Simulation summary

Zn2Pt3Sr (space group P6/mmm, hexagonal) by r2SCAN -> near-Fermi-level density of states (DOS, window half-width ≈ 0.2 eV) 0.331 states/eV per atom, polarization-averaged intraband plasma energy 5.436 eV, ħω_p,ab 3.922 eV, intraband plasma energy for polarisation parallel to the c axis 7.609 eV, ρ0λ averaged over transport directions 13.73 10⁻¹⁶ Ω m², basal-plane ρλ 21.34 10⁻¹⁶ Ω m²